Calculated properties

| Compound | Theory | Remark | Electron injection barrier [eV] | Hole injection barrier [eV] |
|---|---|---|---|---|
| TiPdGe on AlGaN2(0001) | r2SCAN with HSE06 band edges | this method failed its lab check | 1.06 | 3.12 |